Simulation summary

Crystal	Symmetry	Case	Functional	Remark	Result
4H-SiC	P63mc	Au on C's site, 4H polytype, hexagonal (h) C site, charge +1	r2SCAN	-	Au displacement from the ideal lattice site 0.18 Å
(La, Sc) co-doped Ruddlesden-Popper Sr3Ti2O7 (1 La on Sr sites and 1 Sc on Ti sites per 2 formula units)	-	lowest arrangement found, stress-free, space group P1, the ideal Ruddlesden-Popper cell's axes a ≤ b	LDA	not checked against measurements	lattice parameter a 3.890 Å; unit-cell dimension b 3.901 Å; c-axis length 20.093 Å; volume per formula unit 152.43 Å3; mean octahedron–anion–octahedron bond angle 171.2 °; largest absolute difference between a cell angle and 90° 0.3 °